rev-vdW-DF2 predicts that Ta(NtBu)(NEt2)3 adsorbed on bare TiN(111), ending in Ti (adsorbed as the whole molecule, 0.68 per square nanometre) (remark: may include a change of the slab's magnetic state; at best metastable, as a reacted form is lower in r2SCAN+rVV10) has a shortest adsorbate–surface Ta–Ti distance of 2.88 Å.